Computed values

r2SCAN predicts that PtRu3Lu2 in R-3m, no. 166 has a calculated energy band gap of 0.00 eV.

r2SCAN predicts that InPdCa2N in P4/mmm, no. 123 has a mean density of states in a window of roughly ±0.2 eV centred on EF of 0.637 states/eV per atom.